DFT results

LDA run on Fe3CoB2 in Fmm2, neutral B vacancy, under +1.6% of biaxial strain in the (010) plane ({110} on the underlying tetragonal axes), 24-atom cell, from the pure elements finished: formation enthalpy = 1.86 eV
PBE run on SnGeSi4 in Imm2, neutral tin antisite on the germanium site, 30-atom supercell, elemental reference states finished: formation enthalpy = 0.34 eV
PET-OMat-S+D3(BJ) (machine-learned potential) run on wurtzite GaAs in P63mc, neutral Ga interstitial, 36-atom cell, As-rich finished: formation enthalpy = 2.35 eV
PET-OMat-S (machine-learned potential) run on TiMo in Cmmm, neutral vacancy on the molybdenum sublattice, Ti-rich environment, 32 atoms per supercell finished: formation enthalpy = 2.52 eV
PBEsol run on NbAl12 in Im-3, neutral interstitial aluminum, Al-rich environment, 26 atoms per supercell (remark: doubtful) finished: formation enthalpy = 1.48 eV
PBE run on YNbO4 in P21, neutral interstitial yttrium, 24-atom supercell, elemental reference states finished: formation enthalpy = 2.50 eV
r2SCAN+rVV10 run on WMoSTe3 in P3m1, neutral S vacancy, 24-atom cell, from the pure elements finished: formation enthalpy = 3.77 eV
r2SCAN+rVV10 run on Si3C in P3m1, neutral vacancy on the silicon sublattice (site 1 of 9), C-rich environment, 36 atoms per supercell (remark: doubtful: it includes the strain energy of another functional's geometry) finished: formation enthalpy = 0.21 eV
rSCAN run on LiCaN in Pnma, neutral calcium antisite on the lithium site, 24-atom supercell, elemental reference states (remark: doubtful: it includes the strain energy of another functional's geometry) finished: formation enthalpy = 1.99 eV
BLYP run on HfTa2NbC4 in C2/m, neutral vacancy on the carbon sublattice (next to 1 Hf, 2 Nb and 3 Ta), 32-atom supercell, elemental reference states (remark: doubtful: it includes the strain energy of another functional's geometry) finished: formation enthalpy = 0.66 eV
PET-OMAD-S (machine-learned potential) run on Pt7PdGeSi7 in Pm, neutral vacancy on the platinum sublattice (site 5 of 7), 32-atom supercell, elemental reference states finished: formation enthalpy = 1.87 eV
PBE+D3(BJ) run on ordered W0.75Mo0.25SSe in P1, neutral vacancy on the selenium sublattice (site 4 of 4), 24-atom supercell, elemental reference states finished: formation enthalpy = 2.94 eV